Calculated properties

Ba3O2Se [#139] | PBEsol | volume per atom 27.0 Å³ per atom
NbPtSe4 [#10], at 2 GPa | GFN1-xTB (tight binding) | volume per atom 17.6 Å³ per atom
PbSi4Ge5 [#8] | PBEsol | volume per atom 22.9 Å³ per atom
HfTi2N3 [P-3m1], -1.6% biaxial strain in the (11-20) plane | MACE-MPA-0 (machine-learned potential) | volume per atom 10.1 Å³ per atom
SrCaSn2O6 [P4/mmm] | PBEsol | volume per atom 13.2 Å³ per atom
MnHfSi [#63] | PBEsol | volume per atom 14.6 Å³ per atom
CoPdZn3 [#123] | PBE | volume per atom 13.5 Å³ per atom
Cr3AlN [#221] | LDA | volume per atom 10.5 Å³ per atom